Calculated properties

compound, space group, case, theory, result
rhombohedral CdCeF6, R-3, -, DFT (r2SCAN), volume 20 A^3/atom
orthorhombic PdSeSr, Cmcm, -, DFT (r2SCAN), bulk modulus K 47 GPa
orthorhombic Co3CuInNb3Sn2(100) surface, Imm2, nonmagnetic calculation, DFT (r2SCAN), work function Φ 4.4 eV
rhombohedral La2OsSe, R-3m, -, DFT (r2SCAN), heat of formation -1.0 eV per atom
monoclinic As16Ca7Mn16Si, Cm, -, DFT (r2SCAN), heat of formation -0.8 eV per atom
orthorhombic Ge5Sb5Ti4W, Fmmm, -, DFT (r2SCAN), density ρ 7.64 g cm⁻³; E_hull (compound itself excluded from the hull) 199 meV per atom; cohesive energy per atom 4.08 eV per atom; total DOS at the Fermi energy 0.35 per eV per atom
orthorhombic Hf3N2O3, Cmc2_1, -, an optimally tuned hybrid with spin-orbit coupling, calculated energy band gap 4.9 eV
monoclinic Ga2KNaO12Ti4, C2/c, -, hybrid DFT (HSE06), calculated energy band gap 4.9 eV
CuCrO4, P21/m, "double counting: following, kelvin: 600", "r2SCAN+DMFT at 600 K, paramagnetic", "largest long-time local moment (z component, paramagnetic DMFT) 0.77 μ_B; maximum instantaneous local moment along a single axis (DMFT) 0.92 μ_B"
trigonal BeHfTe, P-3m1, -, DFT (r2SCAN), density ρ 8.32 g cm⁻³; E_hull (compound itself excluded from the hull) 198 meV per atom; cohesive energy per atom 4.60 eV per atom; total DOS at the Fermi energy 0.60 per eV per atom
rhombohedral N4Si2W, R3m, -, r2SCAN+rVV10, density ρ 6.87 g cm⁻³; E_hull (compound itself excluded from the hull) 13 meV per atom; cohesive energy per atom 6.47 eV per atom
W6Al2C5, P63/mmc, -, DFT (r2SCAN), heat of formation -0.1 eV per atom
triclinic Fe3Ni3Te6Tl2, P1, -, DFT (r2SCAN), magnetic moment per atom 0.0 μ_B/atom
orthorhombic Bi2SSe2, Pnma, interstitial H, "the study of a defect (r2SCAN+rVV10, against HSE06's band edges)", "E_form (mid-gap Fermi level, growth conditions favoring the defect) 0.62 eV"
trigonal Co2O4Pd, P-3m1, -, DFT (r2SCAN), bulk modulus K 91 GPa
tetragonal Bi2MgO4, P4_2/mbc, -, hybrid DFT (HSE06), calculated smallest direct gap 3.31 eV
tetragonal ordered Mg0.8Zn0.2S, I4/m, -, DFT (r2SCAN), volume 17 A^3/atom
orthorhombic BaCuGe(201) surface, Pnma, -, DFT (r2SCAN), work function Φ 2.4 eV
hexagonal Nb3S4Se, P-6m2, -, r2SCAN+rVV10, heat of formation -1.2 eV per atom
monoclinic Cd2CuInSe4, Cm, -, r2SCAN+rVV10, shear modulus 17 GPa; elastic modulus (E) 47 GPa
cubic BiK2RbSe3, P2_13, -, r2SCAN+rVV10, heat of formation -1.1 eV per atom
1T-PtS2, -, -, optB86b-vdW, interlayer sliding barrier 5.90 meV/Å²; interlayer slip barrier (harder-to-shear interface if there are two) 5.90 meV/Å²
cubic GeLi2Ni, F-43m, -, r2SCAN+rVV10, magnetic moment per atom 0.0 μ_B/atom
orthorhombic HfLa2Te5, Pnma, -, r2SCAN+rVV10, heat of formation -1.5 eV per atom